SnP₃ on a diamond(100) substrate by r²SCAN -> specific interface energy γ_i 3.35 J/m2
Zr₂Ni on a GaSb(100) substrate by r²SCAN -> specific interface energy γ_i -0.15 J/m2
V₂H on a GaAs(110) substrate by r²SCAN -> specific interface energy γ_i 0.86 J/m2
Sc3CoC4 on diamond(001) by r²SCAN -> specific interface energy γ_i 3.28 J/m2
Mg₅Ga₂ on a 3C-SiC(100) substrate by r²SCAN -> specific interface energy γ_i 2.03 J/m2
PdZn on an AlN(0001) substrate by r²SCAN -> specific interface energy γ_i 2.07 J/m2
CoSi₂ on a Si(100) substrate, with segregated Ti by r²SCAN -> specific interface energy γ_i 0.86 J/m2
Y2C on 3C-SiC(001) by r²SCAN -> specific interface energy γ_i 0.74 J/m2
Ni3Sb on 4H-SiC(000-1) by r²SCAN -> specific interface energy γ_i 1.02 J/m2
Co2Si on InGaP2(001) by r²SCAN -> specific interface energy γ_i 1.24 J/m2
Tl on an AlGaN₂(000-1) substrate by r²SCAN -> specific interface energy γ_i 2.10 J/m2
HfH2 on c-BN(110) by r²SCAN -> specific interface energy γ_i 2.96 J/m2
TaSn₂ on a SiGe(110) substrate by r²SCAN -> specific interface energy γ_i 1.00 J/m2
OsB2 on AlN(10-10) by r²SCAN -> specific interface energy γ_i 2.64 J/m2
Hf₂Cu on a GaN(000-1) substrate by r²SCAN -> specific interface energy γ_i -1.10 J/m2
TaIr on β-Ga2O3(100) by r²SCAN -> specific interface energy γ_i 1.20 J/m2